monoclinic KLiN$_6$ [P2/c] by a learned potential, which relaxed it where DFT didn't → MLIP-optimized volume 14.19 Å³ per atom, formation energy after relaxation with a machine-learned potential only 0.012 eV per atom, energy relative to competing phases after MLIP-only relaxation 110 meV atom⁻¹
cubic Cs$_2$Cr$_2$O$_5$ [I2$_1$3] by a learned potential, which relaxed it where DFT didn't → MLIP-optimized volume 19.53 Å³ per atom, formation energy after relaxation with a machine-learned potential only -1.928 eV per atom, energy relative to competing phases after MLIP-only relaxation 202 meV atom⁻¹
Na2Mn2O5 [P-1] by a learned potential, which relaxed it where DFT didn't → MLIP-optimized volume 10.56 Å³ per atom, formation energy after relaxation with a machine-learned potential only -1.848 eV per atom, energy relative to competing phases after MLIP-only relaxation 95 meV atom⁻¹
cubic Ca$_3$Zn$_3$Sb$_4$ [I$\bar{4}$3d] by a learned potential, which relaxed it where DFT didn't → MLIP-optimized volume 24.08 Å³ per atom, formation energy after relaxation with a machine-learned potential only -0.666 eV per atom, energy relative to competing phases after MLIP-only relaxation 74 meV atom⁻¹
V2SiN4 [Fd-3m] by a learned potential, which relaxed it where DFT didn't → MLIP-optimized volume 9.24 Å³ per atom, formation energy after relaxation with a machine-learned potential only -0.882 eV per atom, energy relative to competing phases after MLIP-only relaxation 223 meV atom⁻¹
orthorhombic Y$_2$Pt$_3$Al$_2$ [Immm] by a learned potential, which relaxed it where DFT didn't → MLIP-optimized volume 18.75 Å³ per atom, formation energy after relaxation with a machine-learned potential only -1.057 eV per atom, energy relative to competing phases after MLIP-only relaxation 148 meV atom⁻¹
tetragonal UIr$_2$Be$_2$ [I4/mmm] by the learned potential PET-OMATPES, at its own relaxed structure and not DFT's → MLIP-optimized volume 14.76 Å³ per atom, formation energy after relaxation with a machine-learned potential only -0.665 eV per atom, energy relative to competing phases after MLIP-only relaxation 5 meV atom⁻¹
Mo3P2O14 [R32] by a learned potential, which relaxed it where DFT didn't → MLIP-optimized volume 13.40 Å³ per atom, formation energy after relaxation with a machine-learned potential only -2.049 eV per atom, energy relative to competing phases after MLIP-only relaxation 84 meV atom⁻¹
Fe12GeN4 [Im-3] by a learned potential, which relaxed it where DFT didn't → MLIP-optimized volume 10.67 Å³ per atom, formation energy after relaxation with a machine-learned potential only 0.051 eV per atom, energy relative to competing phases after MLIP-only relaxation 101 meV atom⁻¹
VSbO4 [C2/c] by a learned potential, which relaxed it where DFT didn't → MLIP-optimized volume 13.25 Å³ per atom, formation energy after relaxation with a machine-learned potential only -1.971 eV per atom, energy relative to competing phases after MLIP-only relaxation 136 meV atom⁻¹
trigonal LiSrInN$_2$ [P3m1] by a learned potential, which relaxed it where DFT didn't → MLIP-optimized volume 14.34 Å³ per atom, formation energy after relaxation with a machine-learned potential only -0.485 eV per atom, energy relative to competing phases after MLIP-only relaxation -17 meV atom⁻¹
monoclinic Sr$_5$Re$_2$O$_{12}$ [C2] by a learned potential, which relaxed it where DFT didn't → MLIP-optimized volume 15.71 Å³ per atom, formation energy after relaxation with a machine-learned potential only -2.550 eV per atom, energy relative to competing phases after MLIP-only relaxation 40 meV atom⁻¹
monoclinic KCuFe$_2$O$_4$ [P2$_1$] by a learned potential, which relaxed it where DFT didn't → MLIP-optimized volume 15.56 Å³ per atom, formation energy after relaxation with a machine-learned potential only -1.489 eV per atom, energy relative to competing phases after MLIP-only relaxation 75 meV atom⁻¹
Ag3Ti2F14 [P-1] by the learned potential PET-MAD, at its own relaxed structure and not DFT's → MLIP-optimized volume 17.88 Å³ per atom, formation energy after relaxation with a machine-learned potential only -2.495 eV per atom, energy relative to competing phases after MLIP-only relaxation 32 meV atom⁻¹
HoPd5Cu2 [Immm] by the learned potential PET-OMat, at its own relaxed structure and not DFT's → MLIP-optimized volume 15.68 Å³ per atom, formation energy after relaxation with a machine-learned potential only -0.417 eV per atom, energy relative to competing phases after MLIP-only relaxation 99 meV atom⁻¹
orthorhombic BaCo$_2$AsN [Cmcm] by a learned potential, which relaxed it where DFT didn't → MLIP-optimized volume 15.85 Å³ per atom, formation energy after relaxation with a machine-learned potential only -0.405 eV per atom, energy relative to competing phases after MLIP-only relaxation 122 meV atom⁻¹